Computed values

r²SCAN+rVV10 predicts that Ni3GeTe2 (No. 194) has a shear modulus G of 23 GPa and a Young's modulus of 61 GPa.